Simulation summary

1. IrPd2Te6 (space group P-31m), (10-10) surface, 18.5 Å film: HISS density of electronic states g(E) within roughly 0.2 eV on either side of the Fermi level 0.284 states/eV per atom
2. (110) Mg5NiZn4 surface (space group P4/mmm), 6.7 Å film: DFT-r2SCAN (remark: doubtful) density of electronic states g(E) within roughly 0.2 eV on either side of the Fermi level 0.406 states/eV per atom
3. Pt3Cu2In (space group Cmmm), (010) surface, 18.1 Å film: BEEF-vdW density of electronic states g(E) within roughly 0.2 eV on either side of the Fermi level 0.384 states/eV per atom
4. (110) PPdRu surface (space group F-43m), 7.8 Å film: DFT-r2SCAN density of electronic states g(E) within roughly 0.2 eV on either side of the Fermi level 0.541 states/eV per atom
5. (010) LiO3 surface (space group Imm2), 9.9 Å film: HISS density of electronic states g(E) within roughly 0.2 eV on either side of the Fermi level 0.136 states/eV per atom
6. (11-20) η-N2Ti3 surface, 4.5 Å film: DFT-HSE06 density of electronic states g(E) within roughly 0.2 eV on either side of the Fermi level 0.182 states/eV per atom
7. MnNbRuTi, thin film exposing the (110) face, about 9 Å thick, with Re for the outermost Mn: DFT-PBEsol density of electronic states g(E) within roughly 0.2 eV on either side of the Fermi level 0.812 states/eV per atom
8. HfNi2B2 (space group I4/mmm), (100) surface, 10.2 Å film: HSEsol density of electronic states g(E) within roughly 0.2 eV on either side of the Fermi level 0.516 states/eV per atom
9. SrPtAuAl5 (space group Imm2), (100) surface, 8.2 Å film: DFT-PBEsol (remark: doubtful) density of electronic states g(E) within roughly 0.2 eV on either side of the Fermi level 0.515 states/eV per atom
10. Ti3Co2Ga3 (space group P-62m): DFT-HSE06 density of electronic states g(E) within roughly 0.2 eV on either side of the Fermi level 0.227 states/eV per atom
11. Al2CrMn (space group P4mm): optB86b-vdW density of electronic states g(E) within roughly 0.2 eV on either side of the Fermi level 0.378 states/eV per atom, average v_F 2.852 10⁵ m/s
12. (100) Ge3Nb4Ti surface (space group I4/mcm), 10.1 Å film: DFT-PBEsol density of electronic states g(E) within roughly 0.2 eV on either side of the Fermi level 0.876 states/eV per atom